First-principles data

According to r2SCAN+rVV10, PaICl6 (space group No. 2) has a protactinium electric field gradient (Vzz) of 30.2 ×10²¹ V/m², an asymmetry parameter η of the Pa EFG tensor of 0.04, an iodine electric field gradient (Vzz) of 207 ×10²¹ V/m², an asymmetry parameter η of the I EFG tensor of 0.03, a magnitude of the I quadrupole coupling constant of 3437 MHz and a highest pure quadrupole resonance frequency of iodine of 1031 MHz.